Calculated properties

Crystal & Space group & System & Theory & Remark & Reciprocal of the direction-averaged inverse hole effective mass [mₑ] \\
\hline
HfZr$_3$S$_8$ & I$\bar{4}$2m, no. 121 & at 1.5 GPa & PBE & - & 0.444 \\
NaHHf$_2$O$_5$ & Cm, no. 8 & - & PBE & - & 1.515 \\
Ba$_2$ZrSnO$_6$ & P4/mmm, no. 123 & - & PBE & doubtful & 1.181 \\
Al$_2$TaNbO$_8$ & Cm, no. 8 & - & PBE & - & 2.815 \\